Simulation summary

Formula	Symmetry	System	Theory	Calculated VBM–CBM gap [eV]
Pb₄CdTe₅	I4/mmm	biaxial ε∥ = +1%, (001) plane	HSE06 hybrid DFT	0.66
Ge₄SPoTe₂	Fmm2	+2.4% equibiaxial strain in (001), other strain components zero	MN15	1.94